First-principles data

Compound & Theory & Remark & Zero-point vibrational energy (ZPVE) correction at the penetration transition state, referenced to the free gas [eV] \\
\hline
one CH4 molecule on free-standing graphene with a six-atom hole (one ring) whose 6 rim atoms are replaced by N & r2SCAN+rVV10 & the molecule can also react with the sheet & 0.100 \\